Computed values

We ran MS-PBEl on bismuth replacing nickel in L12 Ni3Pt (1 of 24 replaced) and found that its electronic density of states near the Fermi level (within about 0.4 eV) is 1.059 states/eV per atom, its spin polarisation near the Fermi level is -62.62 % and its largest atomic spin magnetic moment is 0.935 Bohr magnetons.

We ran DFT-PBEsol on antimony replacing carbon (site 1 of 3) in Cu2C3S3 (P-1, #2) (1 of 12 replaced) and found that its electronic density of states near the Fermi level (within about 0.4 eV) is 0.275 states/eV per atom.

We ran BEEF-vdW on a neutral interstitial helium atom in TiZr4HfSc2 (P4/mmm, #123) (32-site supercell) and found that its electronic density of states near the Fermi level (within about 0.4 eV) is 1.421 states/eV per atom.

We ran hybrid DFT (HSE06) on a neutral aluminum vacancy in AlCu5P (P4/mmm, #123) (28-site supercell) and found that its electronic density of states near the Fermi level (within about 0.4 eV) is 0.236 states/eV per atom.

When LaIr2Ge (I41/amd) is calculated with DFT (r2SCAN), the electronic density of states near the Fermi level (within about 0.4 eV) is 0.379 states/eV per atom.

We ran DFT-PBEsol on ordered Ti4Al1.5Ga1.5 (C2/m, #12) and found that its electronic density of states near the Fermi level (within about 0.4 eV) is 0.607 states/eV per atom, its arithmetic mean of the Voigt and Reuss shear moduli is 100.9 GPa, its Hill-averaged Young's modulus is 239.3 GPa, its maximum phonon frequency at Γ (simulation cell) is 452.0 cm⁻¹, its mixing energy relative to Ti4Al3 and Ti4Ga3 in the P6/mmm structure is -10.62 meV per atom and its polycrystalline Poisson's ratio ν (Hill average) is 0.186.

When Ag3Ni2Co3 (Cmmm, #65) is calculated with DFT-PBEsol, the electronic density of states near the Fermi level (within about 0.4 eV) is 1.298 states/eV per atom, the spin polarisation near the Fermi level is -75.95 %, the largest atomic spin magnetic moment is 1.787 Bohr magnetons, the magnetocrystalline anisotropy energy (positive for an easy axis) is 0.020 meV per atom, the K_u is 0.248 MJ/m³ and the orbital moment m_orb of the most strongly magnetic element is 0.125 Bohr magnetons.

When TaS5 (P21/m, #11) is calculated with HSE06+D3(BJ), the electronic density of states near the Fermi level (within about 0.4 eV) is 0.204 states/eV per atom.

We ran r²SCAN+D3(BJ) on a neutral carbon vacancy in Sc6Mg2CO (Fm-3m, #225) (40-site supercell) (remark: doubtful: the average over energy may be far from the value at the Fermi level itself, and can even change the other way) and found that its electronic density of states near the Fermi level (within about 0.4 eV) is 0.798 states/eV per atom.

We ran DFT-PBEsol on copper replacing nickel in In3Ni2 (P-3m1, #164) (1 of 12 replaced) and found that its electronic density of states near the Fermi level (within about 0.4 eV) is 0.332 states/eV per atom.

When ruthenium replacing nickel in L12 Ni3Mn (Pm-3m, #221) (1 of 24 replaced) is calculated with DFT-PBEsol, the electronic density of states near the Fermi level (within about 0.4 eV) is 1.101 states/eV per atom, the spin polarisation near the Fermi level is 19.34 %, the net spin magnetic moment per cell is 34.02 Bohr magnetons and the largest atomic spin magnetic moment is 3.021 Bohr magnetons.

We ran r²SCAN+SOC on TaHfSi (P4/mbm, #127) and found that its electronic density of states near the Fermi level (within about 0.4 eV) is 0.479 states/eV per atom.